DFT results

CuCrF₄ (Cmmm, no. 65)
functional: r²SCAN+U
volumetric mass density: 4.41 g/cm3

BaAl₂H₂ (P3̄m1, no. 164)
functional: r²SCAN
volumetric mass density: 3.43 g/cm3
energy relative to competing phases: -5 meV atom⁻¹
cohesive energy per atom: 3.21 eV/atom
electronic DOS g(E_F): 0.05 per eV per atom

Zn₂SeCl₂ (P4̄m2, no. 115)
functional: r²SCAN+rVV10
volumetric mass density: 4.04 g/cm3
energy relative to competing phases: 18 meV atom⁻¹
cohesive energy per atom: 2.91 eV/atom

Na2PdSb2 (Cmcm)
functional: r²SCAN+rVV10
volumetric mass density: 5.03 g/cm3
energy relative to competing phases: 40 meV atom⁻¹
cohesive energy per atom: 2.91 eV/atom

Li₃Pd₂Br₇ (P1̄, no. 2)
functional: r²SCAN+rVV10
volumetric mass density: 4.78 g/cm3
energy relative to competing phases: 63 meV atom⁻¹
cohesive energy per atom: 3.02 eV/atom

HfO(ClO₂)₂ (C222, no. 21)
functional: r²SCAN
volumetric mass density: 3.88 g/cm3
energy relative to competing phases: 349 meV atom⁻¹
cohesive energy per atom: 4.01 eV/atom

Sc₂B₂O₅F₂ (Cmmm, no. 65)
functional: r²SCAN
volumetric mass density: 2.75 g/cm3
energy relative to competing phases: 50 meV atom⁻¹
cohesive energy per atom: 6.67 eV/atom

Cs₆CdTe₄ (P6₃mc, no. 186)
functional: r²SCAN+rVV10
volumetric mass density: 4.38 g/cm3
energy relative to competing phases: -16 meV atom⁻¹
cohesive energy per atom: 2.65 eV/atom

Cs₄GeBr₆ (R3̄c, no. 167), spin polarisation off
functional: r²SCAN+rVV10
volumetric mass density: 4.07 g/cm3
cohesive energy per atom: 3.13 eV/atom

HfAu₄ (C2/c, no. 15)
functional: r²SCAN
volumetric mass density: 17.96 g/cm3
energy relative to competing phases: 48 meV atom⁻¹
cohesive energy per atom: 4.39 eV/atom
electronic DOS g(E_F): 0.32 per eV per atom

disodium tetrachloropalladate (P4/mmm, no. 123)
functional: r²SCAN
volumetric mass density: 2.91 g/cm3
energy relative to competing phases: 23 meV atom⁻¹

MgAl₃ZrN₅ (R3m, no. 160)
functional: r²SCAN
volumetric mass density: 3.91 g/cm3
energy relative to competing phases: 88 meV atom⁻¹
cohesive energy per atom: 5.75 eV/atom

Hg2TaOF4 (P-1)
functional: r²SCAN+rVV10
volumetric mass density: 8.20 g/cm3
energy relative to competing phases: 14 meV atom⁻¹
cohesive energy per atom: 4.52 eV/atom

Li₂ZnB₂ (R3̄m, no. 166)
functional: r²SCAN
volumetric mass density: 2.81 g/cm3
energy relative to competing phases: 123 meV atom⁻¹
cohesive energy per atom: 3.52 eV/atom
electronic DOS g(E_F): 0.22 per eV per atom

LuAl₂ (P6/mmm, no. 191)
functional: r²SCAN+rVV10
volumetric mass density: 6.57 g/cm3
energy relative to competing phases: 42 meV atom⁻¹
cohesive energy per atom: 4.53 eV/atom
electronic DOS g(E_F): 0.32 per eV per atom
lab value: LuAl2 (Fd-3m): density = 6.552 g/cm³ (X-ray density)

Cs₂KYCl₆ (Fm3̄m, no. 225)
functional: r²SCAN+rVV10
volumetric mass density: 2.97 g/cm3
energy relative to competing phases: 12 meV atom⁻¹
cohesive energy per atom: 4.01 eV/atom

KCo2As2 (I4/mmm)
functional: r²SCAN
volumetric mass density: 5.33 g/cm3
cohesive energy per atom: 3.58 eV/atom
electronic DOS g(E_F): 0.358 per eV per atom

LiCl (P63/mmc)
functional: r²SCAN
volumetric mass density: 2.11 g/cm3
energy relative to competing phases: 17 meV atom⁻¹
cohesive energy per atom: 3.49 eV/atom
lab value: LiCl (Fm-3m): cohesive energy = 682 kJ/mol (heats of formation); LiCl (rock-salt, Fm-3m): density = 2.068 g/cm³ (298 K)

LuBeAlC2 (P2/m)
functional: r²SCAN+rVV10
volumetric mass density: 7.06 g/cm3
cohesive energy per atom: 6.01 eV/atom

LiZn₂Ga (Fm3̄m, no. 225)
functional: r²SCAN
volumetric mass density: 5.94 g/cm3
energy relative to competing phases: 66 meV atom⁻¹
cohesive energy per atom: 1.98 eV/atom
electronic DOS g(E_F): 0.19 per eV per atom

RbNaSiO₃ (Pna2₁, no. 33)
functional: r²SCAN
volumetric mass density: 3.56 g/cm3
energy relative to competing phases: -8 meV atom⁻¹
cohesive energy per atom: 5.04 eV/atom

SrCu₂Si (P6₃/mmc, no. 194)
functional: r²SCAN
volumetric mass density: 5.16 g/cm3
cohesive energy per atom: 3.88 eV/atom
electronic DOS g(E_F): 0.34 per eV per atom

KCu2S2 (Pnnm)
functional: rev-vdW-DF2
volumetric mass density: 3.86 g/cm3
energy relative to competing phases: 24 meV atom⁻¹
electronic DOS g(E_F): 0.57 per eV per atom

mercury(II) telluride (P3₂21, no. 154)
functional: r²SCAN+D4
volumetric mass density: 8.66 g/cm3
energy relative to competing phases: 23 meV atom⁻¹
lab value: HgTe (coloradoite, F-43m): density = 8.0855 g/cm³ (X-ray)